Calculated properties

compound, space group, method, result
Al₃AuY₄, No. 123, r2SCAN, density of states at the Fermi energy including spin-orbit interaction 0.50 per eV per atom
Ag₂Hf, No. 139, r2SCAN, density of states at the Fermi energy including spin-orbit interaction 0.30 per eV per atom
Ca₃Pd₂Pt, No. 123, r2SCAN, density of states at the Fermi energy including spin-orbit interaction 0.29 per eV per atom
Al₄TaZn, No. 47, r2SCAN, density of states at the Fermi energy including spin-orbit interaction 0.30 per eV per atom; cohesive energy with SOC 4.02 eV atom⁻¹